Calculated properties

crystal & symmetry & method & energy of formation [eV per atom] \\
\hline
monoclinic Sr$_{3}$CaN$_{2}$Cl$_{2}$ & Cm & r²SCAN & -1.70 \\
hexagonal Y$_{3}$Mg$_{3}$RhIr$_{2}$ & P$\bar{6}$2m & r²SCAN & -0.69 \\
tetragonal Sc$_{3}$Au$_{2}$Zn & P4/mmm & r²SCAN & -0.71 \\
Y3Co2B2N3 & I4/mmm & r²SCAN & -1.31 \\